Simulation summary

Crystal & Space group & Case & Theory & Remark & CBM effective mass [m₀] \\
\hline
AtNTh & P4/nmm & two-dimensional crystal, 1 layer thick & rVV10 & - & 0.59 \\
CaI4Tl2 & C2/m & - & DFT-r2SCAN & - & 0.47 \\
Cd3MgSeTe3 & P3m1 & - & DFT-HSE06 & - & 0.14 \\
AlF6NaTl2 & Fm-3m & - & DFT-PBEsol & - & 0.46 \\
BrClCo2Se2 & P-1 & - & DFT (LDA) & - & 0.52 \\
InAl3O6 & Cm & - & DFT (LDA) & - & 0.33 \\
Li2AlGaSe4 & Pc & - & DFT-r2SCAN & - & 0.33 \\
PtSeO3 & P21/m & - & mBEEF & - & 1.57 \\
Br2CsIn & C2/c & - & mTASK & - & 0.85 \\
CdO3Pb & R-3 & - & DFT-HSE06 & - & 0.16 \\
MgHg2S3 & Cmc21 & - & LAK & - & 0.17 \\
Ac2BrILa4O8 & I4/mmm & - & DFT-r2SCAN & - & 1.56 \\
Ga2O7Ti2 & P2_1/c & - & GAM & doubtful & 3.27 \\
2H-MoSSe & P63mc & sheet, 1 layer & DFT (LDA) & - & 0.50 \\
CsKH2Br4 & I422 & - & SCAN & - & 0.37 \\
Ca4MgS4Te & Immm & - & DFT-PBEsol & doubtful & 0.39 \\
AsGe2Mg2Sb3 & C2 & - & mBEEF & - & 0.08 \\
LaInZnTe3 & P21/m & - & AM05 & - & 0.23 \\
Hf2S4Se2Zr & Cm & - & HSE06+D3 & doubtful & 0.57 \\
Ge2InN8Y3Zn2 & C2 & - & DFT-PBEsol & - & 0.24 \\
OSSe6Si4 & Cm & - & rVV10 & - & 0.76 \\
HfS2Cl2 & C2/m & - & optB86b-vdW & doubtful & 2.32 \\
Mg2S4SeZn3 & Cm & - & HISS+SOC & - & 0.22 \\
CaMgSe4Zn2 & Amm2 & - & DFT (LDA) & - & 0.16 \\
Mg2CdHgZn4Te8 & Amm2 & - & DFT-r2SCAN & - & 0.13 \\
C2F6MgO6S2 & R-3 & - & TASK & - & 2.58 \\
AgGaS4Zn2 & I-42m & - & r²SCAN+D4 & - & 0.19 \\
N3Sr3Ta & Cmcm & - & DFT-PBEsol & - & 0.73 \\
Al5As2GaP4 & Cm & - & DFT-r2SCAN & doubtful & 0.33 \\
NiPbTh & F-43m & - & TM & doubtful: the gap is so narrow that the bands may be inverted & 0.25 \\
InS6Sb3 & Cmc2_1 & - & TASK & doubtful & 0.62 \\
Bi2SSc6Se11 & Pm & - & DFT-PBEsol & - & 1.06 \\